Computed values

1. gas-phase dissociative electron attachment e⁻ + Ir(Me-amd)(cod) → Ir(cod) + Me-amd⁻, Me-amd: N,N'-dimethylacetamidinato, cod: 1,5-cyclooctadiene: r2SCAN-D4//ωB97X-D3(BJ) (remark: not checked against measurements) thermochemical threshold energy at 0 K 3.11 eV
2. gas-phase dissociative electron attachment e⁻ + V(O)Me3 → V(O)Me2 + CH3⁻: CCSD(T)//ωB97X-D3(BJ) (remark: not checked against measurements; some of this molecule's thresholds have a large triples correction) thermochemical threshold energy at 0 K 2.56 eV
3. gas-phase dissociative ionization e⁻ + GaBr3(NHMe2) → GaBr3 + HNMe2⁺ + 2 e⁻: ωB97M-V//ωB97X-D3(BJ) (remark: not checked against measurements) thermochemical threshold energy at 0 K 9.73 eV
4. I-atom loss on electron ionization of gaseous SbI₂ (products: SbI⁺ + I + 2 e⁻): ωB97M-V//ωB97X-D3(BJ) (remark: not checked against measurements) thermochemical threshold energy at 0 K 9.96 eV
5. Cl-atom loss on electron ionization of gaseous MoCl₂(CO)₂ (products: MoCl(CO)₂⁺ + Cl + 2 e⁻): B2GP-PLYP-D3(BJ)//ωB97X-D3(BJ) (remark: not checked against measurements; a ground state's spin is unsure) thermochemical threshold energy at 0 K 11.94 eV
6. H-atom loss on electron ionization of gaseous ReO₃H (products: ReO₃⁺ + H + 2 e⁻): B2GP-PLYP-D3(BJ)//ωB97X-D3(BJ) (remark: not checked against measurements) thermochemical threshold energy at 0 K 13.69 eV
7. gas-phase ion-pair formation e⁻ + Rh(EtCp)2 → Rh(EtCp)⁺ + EtCp⁻ + e⁻: PBE0-D3(BJ)//ωB97X-D3(BJ) (remark: not checked against measurements) thermochemical threshold energy at 0 K 8.41 eV
8. gas-phase dissociative ionization e⁻ + SiMe2(OMe) → SiMe2⁺ + OCH3 + 2 e⁻: PBE0-D3(BJ)//ωB97X-D3(BJ) (remark: not checked against measurements) thermochemical threshold energy at 0 K 11.31 eV
9. the gas-phase dissociative electron attachment e⁻ + MoCl4(NCMe) → MoCl3(NCMe) + Cl⁻, NCMe: acetonitrile: PBE0-D3(BJ)//ωB97X-D3(BJ) (remark: not checked against measurements) thermochemical threshold energy at 0 K -0.09 eV
10. Cl-atom loss on electron ionization of gaseous AlCl₂(NC₄H₈) (products: AlCl(NC₄H₈)⁺ + Cl + 2 e⁻), ligand: pyrrolidino: r2SCAN-D4//ωB97X-D3(BJ) (remark: not checked against measurements) thermochemical threshold energy at 0 K 12.08 eV
11. F atom elimination from WF(NH₂) upon gas-phase electron capture to leave the W(NH₂)⁻ anion: PBE0-D3(BJ)//ωB97X-D3(BJ) (remark: not checked against measurements; a ground state's spin is unsure) thermochemical threshold energy at 0 K 5.36 eV
12. F-atom loss on electron ionization of gaseous IrOF₂ (products: IrOF⁺ + F + 2 e⁻): B2GP-PLYP-D3(BJ)//ωB97X-D3(BJ) (remark: not checked against measurements; spin-contaminated) thermochemical threshold energy at 0 K 13.89 eV
13. gas-phase dissociative ionization e⁻ + BH2(iPr) → BH(iPr)⁺ (rearranged) + H + 2 e⁻: B2GP-PLYP-D3(BJ)//ωB97X-D3(BJ) (remark: not checked against measurements) thermochemical threshold energy at 0 K 10.98 eV
14. gas-phase dissociative electron attachment e⁻ + NEtMe → CH3CH2NCH2 + H⁻, parent molecule: ethylmethylaminyl radical: CCSD(T)//ωB97X-D3(BJ) (remark: not checked against measurements) thermochemical threshold energy at 0 K 0.68 eV
15. the gas-phase dissociative electron attachment e⁻ + FeH(CO) → Fe(CO) + H⁻: CCSD(T)//ωB97X-D3(BJ) (remark: not checked against measurements; a ground state's spin is unsure) thermochemical threshold energy at 0 K 2.51 eV
16. gas-phase dissociative ionization e⁻ + Sb(vinyl)3 → Sb(vinyl)2⁺ + C2H3 + 2 e⁻: PBE0-D3(BJ)//ωB97X-D3(BJ) (remark: not checked against measurements) thermochemical threshold energy at 0 K 9.79 eV